Simulation summary

GGA-PBEsol predicts that the band of the O-H stretch of OH bonded to Si (2 modes per cell) at the reacting site before the step O-H* + SiMe2(NMe2)2 → O-SiMe(NMe2)2* + CH4 on SiO₂ (amorphous, surface OH: 4.1 nm⁻²) (1.5 nm² cell) (remark: not checked against measurements; one small patch, and a learned potential made the glass) has an integrated IR absorption intensity per cell, polarised along the surface normal of 67 km/mol.

GGA-PBEsol gives the band of the skeletal bend at CH bonded to two C and Hf (the lower in wavenumber of 2 such; one mode per cell) at the reacting site after the step O-H* + Hf(MeCp)2Me(OMe) → O-Hf(MeCp)2(OMe)* + CH4 on hydroxylated alpha-Al₂O₃ (0001) carrying 15.3 × 10¹⁴ bridging OH/cm² (1.4 nm² cell) (remark: not checked against measurements; the product may have lower forms; rough, from few k-points) a sum of the two in-plane components of the infrared intensity per cell of 36 km/mol.

GGA-PBEsol predicts that the band of the bend of SiH bonded to two Cl and Si (the lower in wavenumber of 2 such; one mode per cell) at the reacting site after the step SiH2Cl2(g) → SiHCl2* + H* (at the two atoms of one dimer (bare Si and bare Si)) on clean Si0.5Ge0.5(001)-2×1 (2.5 nm² cell) (remark: not checked against measurements; the product may have lower forms) has an integrated IR absorption intensity per cell, polarised along the surface normal of 65 km/mol.

r2SCAN+rVV10 gives the band of the Si-O stretch of O bonded to Hf and Si (mixed with the Hf-O stretch of O bonded to Hf and Si; one mode per cell) at the reacting site after the step O-H* + HfCl4 → O-HfCl3* + HCl on Si(100)-(2×1), with one OH and one H on each dimer, and every OH on the same side of the row (1.2 nm² cell) (remark: not checked against measurements; this method's intensities are noisy on Si and Ge, and weak ones by twofold or more; the product may have lower forms) an integrated IR absorption intensity per cell, polarised along the surface normal of 250 km/mol.

GGA-PBEsol predicts that the band of the skeletal bend at N bonded to two C and Hf (mixed with the skeletal bend at Hf bonded to five N; 3 modes per cell) at the reacting site after the step N-H* + Hf(NEtMe)4 → N-Hf(NEtMe)3* + HNEtMe on β-Si₃N₄(0001) (NH₂: 6.0 nm⁻², NH: 6.0 nm⁻²) (1.5 nm² cell) (remark: not checked against measurements; the product may have lower forms; rough, from few k-points) has a sum of the two in-plane components of the infrared intensity per cell of 140 km/mol.

rev-vdW-DF2 predicts that the band of the twist of NH2 bonded to two Hf (mixed with the wag of NH2 bonded to two Hf; 4 modes per cell) on aminated monoclinic HfO2(001), with 3.8 bridging NH2 and 3.8 bridging OH per nm² (1.1 nm² cell) (remark: not checked against measurements) has an integrated IR absorption intensity per cell, polarised along the surface normal of 4.6 km/mol.

GGA-PBEsol gives the band of the rock of CH3 bonded to Si (mixed with the antisymmetric Si-C stretch of CH3 bonded to Si; the 3rd highest in wavenumber of 3 such; 3 modes per cell) at the reacting site after the step O-H* + SiMe3(NMe2) → O-SiMe3* + HNMe2 on hydroxylated cubic bixbyite In₂O₃(111) at a bridging OH coverage of 3.4 per nm² (1.8 nm² cell) (remark: not checked against measurements; the product may have lower forms) an integrated IR absorption intensity per cell, polarised along the surface normal of 0.2 km/mol.

rev-vdW-DF2 predicts that the band of the O-H stretch of hydrogen-bonded OH bonded to Si (12 modes per cell) on 4H-SiC(0001) slab with one OH adsorbed on every first-layer Si atom (1.0 nm² cell) (remark: not checked against measurements; an idealized termination) has an integrated IR absorption intensity per cell, polarised along the surface normal of 110 km/mol.